Simulation summary

Formula, Space group, Theory, Result
NbBa2O3N, "Immm, no. 71", r²SCAN, Ba 5p orbital occupancy per atom 5.9; occupied Ba 5p band centre relative to the VBM -12.07 eV; Nb 4d orbital occupancy per atom 2.7; occupied Nb 4d band centre relative to the VBM -4.03 eV; O 2p orbital occupancy per atom 5.1; occupied O 2p band centre relative to the VBM -3.23 eV
ScAgIn, P63/mmc, r²SCAN, Sc 3d orbital occupancy per atom 1.8; occupied Sc 3d band center relative to the Fermi level -1.57 eV; Ag 4d orbital occupancy per atom 9.7; occupied Ag 4d band center relative to the Fermi level -5.31 eV; In 5s orbital occupancy per atom 1.3; occupied In 5s band center relative to the Fermi level -5.99 eV
ZnGeN2 (zinc germanium dinitride), "I-42d, no. 122", r²SCAN, N 2p orbital occupancy per atom 4.5; occupied N 2p band centre relative to the VBM -3.23 eV
francium potassium antimonide FrK2Sb, "Fm-3m, no. 225", r2SCAN+rVV10, K 3p orbital occupancy per atom 6.0; occupied K 3p band centre relative to the VBM -14.95 eV; Sb 5s orbital occupancy per atom 1.8; occupied Sb 5s band centre relative to the VBM -7.21 eV; Sb 5p orbital occupancy per atom 4.8; occupied Sb 5p band centre relative to the VBM -0.42 eV
bismuth manganese selenide BiMnSe2, "R-3m, no. 166", r2SCAN+rVV10, Bi 6s orbital occupancy per atom 2.0; occupied Bi 6s band center relative to the Fermi level -10.82 eV; Bi 6p orbital occupancy per atom 2.8; occupied Bi 6p band center relative to the Fermi level -2.78 eV; Mn 3d orbital occupancy per atom 5.3; occupied Mn 3d band center relative to the Fermi level -3.64 eV
Ti3V2Ga3 intermetallic, "P6_3/mcm, no. 193", r²SCAN, Ti 3d orbital occupancy per atom 2.8; occupied Ti 3d band center relative to the Fermi level -1.20 eV; V 3d orbital occupancy per atom 3.9; occupied V 3d band center relative to the Fermi level -1.37 eV; Ga 4s orbital occupancy per atom 1.2; occupied Ga 4s band center relative to the Fermi level -6.61 eV
Ti2Bi3Sb, Fmm2, r²SCAN, Ti 3d orbital occupancy per atom 3.0; occupied Ti 3d band center relative to the Fermi level -1.51 eV; Bi 6s orbital occupancy per atom 1.8; occupied Bi 6s band center relative to the Fermi level -11.21 eV; Bi 6p orbital occupancy per atom 3.3; occupied Bi 6p band center relative to the Fermi level -3.10 eV
sodium gadolinium molybdenum oxide Na5GdMo4O16, "I4_1/a, no. 88", r²SCAN, O 2p orbital occupancy per atom 4.8; occupied O 2p band centre relative to the VBM -1.81 eV
AgTeSeO6, "P-31c, no. 163", r²SCAN, Se 4p orbital occupancy per atom 1.8; occupied Se 4p band center relative to the Fermi level -7.56 eV; O 2p orbital occupancy per atom 4.8; occupied O 2p band center relative to the Fermi level -4.41 eV
hafnium nickel aluminum silicide Hf3NiAl3Si2, "P-62m, no. 189", r²SCAN, Hf 5d orbital occupancy per atom 3.3; occupied Hf 5d band center relative to the Fermi level -2.73 eV; Ni 3d orbital occupancy per atom 8.9; occupied Ni 3d band center relative to the Fermi level -2.63 eV; Al 3p orbital occupancy per atom 2.3; occupied Al 3p band center relative to the Fermi level -4.14 eV
LaNiGa intermetallic, "C2/m, no. 12", r²SCAN, Ga 4s orbital occupancy per atom 1.2; occupied Ga 4s band center relative to the Fermi level -6.59 eV; Ga 4p orbital occupancy per atom 2.2; occupied Ga 4p band center relative to the Fermi level -2.23 eV
Ba2Mg3Zn intermetallic, "R-3m, no. 166", r²SCAN, Ba 5p orbital occupancy per atom 6.0; occupied Ba 5p band center relative to the Fermi level -14.10 eV; Zn 3d orbital occupancy per atom 10; occupied Zn 3d band center relative to the Fermi level -7.01 eV